With PBEsol on HSE06 geometries, we obtain for a Nb-for-Zr substitution complexed with H in an interstitial position in monoclinic ZrO₂ (P2₁/c, no. 14) (charge +1, spin 1/2, about C1 symmetry, nucleus: Zr with 7 O at 2.05 to 2.28 Å, 3.43 Å from the atom with the most spin) (remark: hardly checked against measurements for such a metal; the isotropic part lacks core polarization) a ⁹¹Zr anisotropic hyperfine coupling constant b (A∥ = a + 2b) of -0.45 MHz.
Calculations on a Si-for-Hf substitution complexed with a vacancy on the O sublattice in ordered Hf₀.₅Zr₀.₅O₂ (Pc, no. 7) (polar orthorhombic phase, Hf and Zr in alternate (001) planes, charge +1, spin 1/2, on the O site with 2 Hf and 2 Zr at a mean 2.19 Å, about C1 symmetry, nucleus: Zr with 6 O at 2.04 to 2.26 Å, 3.49 Å from the atom with the most spin) with DD-PBE0 on HSE06 geometries (remark: hardly checked against measurements for such a metal; this charge is never the stable one; the orbital term is left out, and may be large; the isotropic part lacks core polarization) yield a ⁹¹Zr anisotropic hyperfine coupling constant b (A∥ = a + 2b) of -13.2 MHz.